HSE06 ΔSCF on r2SCAN+rVV10 geometries predicts that a Zn atom (in C2H5Zn; bonded to C, and to O and Ge of the surface) of reacted ZnEt2 (split into C2H5Zn (on Ge and O) and C2H5 (on Si)) on Si0.5Ge0.5(100) slab with one Si-bound OH and one Ge-bound H per dimer, alternating between the two sides of the row (θ = 0.82 nm⁻²) (remark: not checked against measurements; one random arrangement of the alloy; other products may be lower) has a Zn 2p3/2 CLS relative to Zn with 2 C neighbors in gaseous Zn(C2H5)2 of -1.92 eV.

r2SCAN ΔSCF on r2SCAN+rVV10 geometries gives a surface Zn atom (bonded to 3 O, and to O of the adsorbate; 1.4 Å below the adsorbate-free surface's top heavy atom) beside intact adsorbed iPrOH on hydroxylated wurtzite ZnO(0001), with 5.6 bridging OH per nm² (coverage 0.92 per nm²) (remark: the slab has an unscreened polarization field; the slab's own field lowers the top's lines by roughly 0.2 eV against the substrate's; at best metastable, as a reacted form is lower; a bond of the surface opens) a Zn 2p3/2 relative binding energy (substrate line set to zero) of 0.13 eV and an initial-state term of ΔEB(Zn 2p3/2) relative to the substrate line of -0.01 eV.

PBEsol ΔSCF on r2SCAN+rVV10 geometries gives a surface Zn atom (bonded to 3 O, and to N of the adsorbate; 1.0 Å below the adsorbate-free surface's top heavy atom) beside the adsorbed product of the step Hf(NMe2)3* → Hf(NMe2)2* + NMe2* (earlier: Hf(NMe2)4 dissociates at its bond to NMe2) on bare a-InGaZnO4 surface (θ = 0.86 nm⁻²) (remark: its lab check passed, but had no case like this; one small patch, and a learned potential made the glass; the product may have lower forms) a Zn 2p3/2 relative binding energy (substrate line set to zero) of 0.36 eV.